DFT results

CoAgAs (P2₁/m)
functional: r²SCAN+rVV10
ρ: 9.03 g cm⁻³
energy above the convex hull of competing phases: 75 meV/atom
cohesive energy Ec: 3.82 eV atom⁻¹
D(EF): 0.33 per eV per atom

LaScHfO₅ (P2₁2₁2₁)
functional: r2SCAN
ρ: 6.48 g cm⁻³
energy above the convex hull of competing phases: 137 meV/atom
cohesive energy Ec: 7.28 eV atom⁻¹